Simulation summary

Pb2Sn2O5Te (I422), at 2 GPa
functional: MACE-MPA-0 (machine-learned potential)
average volume per atom: 17 Å³ per atom

SrCuSb (P63/mmc), biaxially strained by +1% in the (0001) plane
functional: r2SCAN
energy relative to the unstrained structure: 2.097 meV per atom
average of the two in-plane principal stresses (tension taken as positive): 1.372 GPa

1T-WS2 (P-3m1)
functional: PET-MAD-S 1.6 (machine-learned potential)
remark: doubtful: it includes the strain energy of another functional's geometry
formation energy: -0.7 eV per atom
experiment: WS2 (C7, P63/mmc): formation enthalpy -259.4 kJ/mol (298.15 K)

Pt4GeSi3 (Pm), under uniaxial strain of -1.2% in the [100] direction
functional: PBEsol
average volume per atom: 15 Å³ per atom

cubic LaAlO3 (Pm-3m), +2.4% biaxial strain in the (001) plane
functional: PBEsol
lowest q = 0 optical phonon frequency ν_opt (minus sign if imaginary): 113.6 cm⁻¹

Mg7SeTe6 (R-3m)
functional: PBE
a-axis length: 4.179 angstrom
lattice constant c: 71.60 angstrom
density ρ: 4.668 g/cm3
mean nearest-neighbour (NN) spacing: 2.946 angstrom
d_min(Se–first shell): 2.854 angstrom
d_max from Se to its first coordination shell: 2.854 angstrom

CrTiN2 (P63/mmc), on the lattice of CrMoN2
functional: PBE
mean nearest-neighbour (NN) spacing: 2.084 angstrom
average distance from the Ti site to its 6 nearest neighbors: 2.151 angstrom

SrMgBr4 (P4/mmm)
functional: PET-MAD-S 1.6 (machine-learned potential)
remark: without LO-TO splitting
highest phonon wavenumber at q = 0 (without LO–TO splitting): 189 cm⁻¹

LaLuAl2O6 (I-42m), under uniaxial strain of +2% in the [110] direction
functional: PBE
average volume per atom: 11 Å³ per atom

Mg3NAs (Pnma)
functional: HSE06@PBE
calculated E_gap: 2.3 eV

W2MoGe3Si3 (Cm)
functional: PBEsol
formation energy: -0.3 eV per atom

GaAl3As4 (Amm2), under uniaxial strain of -3% in the [100] direction
functional: PBEsol
energy relative to the unstrained structure: 7.336 meV per atom
uniaxial stress (+ tensile, − compressive): -3.467 GPa